{"formula": "Zn4TeSe3", "sg": "R3m, No. 160", "xc": "r2SCAN+rVV10", "average Bader volume per Zn atom [Å³]": 15.1, "average Bader volume per Te atom [Å³]": 36.4, "average Bader volume per Se atom [Å³]": 31.2}
{"formula": "Sc4MgC2Te", "sg": "P-6m2, No. 187", "xc": "r2SCAN", "average Bader volume per Sc atom [Å³]": 11.9, "average Bader volume per Mg atom [Å³]": 35.0, "average Bader volume per C atom [Å³]": 19.4, "average Bader volume per Te atom [Å³]": 30.4}
{"formula": "MgCu2Ga", "sg": "Fm-3m", "xc": "r2SCAN", "average Bader volume per Mg atom [Å³]": 5.3, "average Bader volume per Cu atom [Å³]": 16.4, "average Bader volume per Ga atom [Å³]": 16.8}
{"formula": "V3O5F", "sg": "Amm2, No. 38", "xc": "r2SCAN+U", "average Bader volume per V atom [Å³]": 7.3, "average Bader volume per O atom [Å³]": 11.8, "average Bader volume per F atom [Å³]": 11.2}
{"formula": "CeIn2WO8", "sg": "Cmmm, No. 65", "xc": "r2SCAN", "average Bader volume per Ce atom [Å³]": 15.9, "average Bader volume per In atom [Å³]": 11.8, "average Bader volume per W atom [Å³]": 8.7, "average Bader volume per O atom [Å³]": 13.7}
{"formula": "La2Mg4CuAg", "sg": "Amm2", "xc": "r2SCAN", "average Bader volume per La atom [Å³]": 28.2, "average Bader volume per Mg atom [Å³]": 14.1, "average Bader volume per Cu atom [Å³]": 39.6, "average Bader volume per Ag atom [Å³]": 42.8}
{"formula": "MgGa2VO6", "sg": "P1", "xc": "r2SCAN+U", "average Bader volume per Mg atom [Å³]": 4.6, "average Bader volume per Ga atom [Å³]": 7.2, "average Bader volume per V atom [Å³]": 6.9, "average Bader volume per O atom [Å³]": 12.1}
{"formula": "AuCu3-type ThSn3", "sg": "Pm-3m, No. 221", "xc": "r2SCAN", "average Bader volume per Th atom [Å³]": 24.2, "average Bader volume per Sn atom [Å³]": 27.5}